Computed values

## Cl_O in low-density a-InGaZnO4 (5.53 g/cm³)
HISS results
remark: a learned potential made the glass; not checked against measurements; the sites that gave a value needn't be typical
standard deviation over sites of the reaction energy of filling the O vacancy (from ½Cl2, charge 0 when empty and +1 when filled, Fermi level at the conduction band minimum): 0.55 eV
standard deviation over sites of the reaction energy of filling the O vacancy (from ½Cl2, charge +2 when empty and +1 when filled, Fermi level at the conduction band minimum): 0.67 eV